Simulation summary

Within hybrid DFT (HSE06), Cl2Cs5S4Ta (Pmmn, no. 59) is found to have an E_f of -1.6 eV atom⁻¹.

Ag2Te4IBr (P1) was studied in r2SCAN+rVV10, where its E_f equals -0.2 eV atom⁻¹.